At the HSE level, Ce3O2N2Te (P-4m2) shows a calculated electronic band gap of 1.50 eV.

According to r²SCAN, TiVB<sub>4</sub> (Immm) has a calculated electronic band gap of 0.00 eV.